DFT results

According to DFT-HSE06, Hf<sub>2</sub>N<sub>2</sub>O (I4/mmm) (remark: doubtful: the pseudopotential, basis or grid may have caused an error) has a calculated E<sub>g</sub> (direct) of 2.917 eV. At the r2SCAN+SOC level, Zn<sub>3</sub>SiGe<sub>2</sub>P<sub>6</sub> (C2) shows an E<sub>f</sub> of -0.29 eV per atom. At the PBE0 level, monoclinic Cu<sub>2</sub>SiS<sub>3</sub> (uniaxial strain ∥ [001]: +1.2%) shows a volume per atom of 17.9 Å3/atom. At the PBEsol+DMFT level, Fe<sub>5</sub>Ge (Cmmm) shows a calculated bandgap of 0.00 eV.